Computed values

compound & symmetry & system & functional & remark & A$_{iso}$(¹⁷⁷Hf) [MHz] & ¹⁷⁷Hf anisotropic hyperfine parameter b (A∥ = a + 2b) [MHz] \\
\hline
monoclinic HfO$_{2}$ & P2$_{1}$/c & $\mathrm{Nb_{Hf}}$-$\mathrm{S_{O}}$ complex, charge -1, spin 1, on the O site with 3 Hf at a mean 2.08 Å, about C1 symmetry, nucleus: Hf with 6 O at 2.03 to 2.26 Å and 1 S at 2.53 Å, 3.48 Å from the atom with the most spin & r2SCAN on HSE06 geometries & hardly checked against measurements for such a metal; the isotropic part lacks core polarization & 14.1 & 0.41 \\
ordered Hf$_{0.5}$Zr$_{0.5}$O$_{2}$ & Pc & $\mathrm{Ga_{Hf}}$-$\mathrm{V_{O}}$ complex, polar orthorhombic phase, Hf and Zr in alternate (001) planes, charge -2, spin 1/2, on the O site with 2 Hf and 1 Zr at a mean 2.11 Å, about C1 symmetry, nucleus: Hf with 6 O at 2.03 to 2.33 Å, 3.3 Å from the atom with the most spin & DD-PBE0 on HSE06 geometries & hardly checked against measurements for such a metal; the isotropic part lacks core polarization & 1.39 & 3.07 \\
zircon-type HfSiO$_{4}$ & - & $\mathrm{P_{Si}}$-$\mathrm{Ti_{Hf}}$ complex, charge -3, spin 1, about C1 symmetry, nucleus: Hf with 8 O at 2.11 to 2.35 Å, 3.55 Å from the atom with the most spin & PBEsol on HSE06 geometries & hardly checked against measurements for such a metal; the isotropic part lacks core polarization & 6.08 & -0.17 \\